Crystal & Symmetry & Functional & ΔE$_{hull}$ [meV/atom] & Crystal binding energy relative to isolated atoms [eV per atom] & Mass density [g/cm³] \\
\hline
CsNa$_2$CuBr$_4$ & Cmcm & r2SCAN+rVV10 & 24 & 3.12 & 4.02 \\